{"formula": "SrCu3O4", "sg": "Pm-3n", "xc": "r²SCAN+U, at 300 K with vibrations", "atomic volume at room temperature with phonon contributions (r2SCAN+U) [Å³ per atom]": 11.60}
{"formula": "NiVF6", "sg": "R-3", "xc": "r²SCAN+U, at 300 K with vibrations", "atomic volume at room temperature with phonon contributions (r2SCAN+U) [Å³ per atom]": 12.32}
{"formula": "NiMnF6", "sg": "R-3", "xc": "r²SCAN+U, at 300 K with vibrations", "atomic volume at room temperature with phonon contributions (r2SCAN+U) [Å³ per atom]": 11.74}